* Hf2Ti3CN4 (I4mm), -1% biaxial strain in the (110) plane: CHGNet 0.3.0 (machine-learned potential) volume 10.6 Å3/atom
* monoclinic ZrPd2CoSi4 (Pm, monoclinic): PET-OMat-S (machine-learned potential) (remark: doubtful: it relaxed to a cell whose proportions differ from the given one's by over 8%) volume 15.0 Å3/atom